DFT results

Calculations on interstitial As in C (Fd-3m) (charge +2, 1 unpaired electron) with DFT (PBEsol) (remark: from a small supercell, whose images affect the defect strongly) yield a nearest-neighbor As–C distance of 1.76 Å, a radial force constant of the shortest As–C pair of 30.4 eV/Å², a separation of arsenic from its 2nd nearest neighbouring carbon atom of 1.76 Å, a radial As–C force constant k_r (2nd closest neighbouring C atom) of 28.8 eV/Å², a distance between As and its 3rd closest C neighbor of 1.77 Å and a k_stretch(As–C) for the 3rd nearest C of 24.8 eV/Å².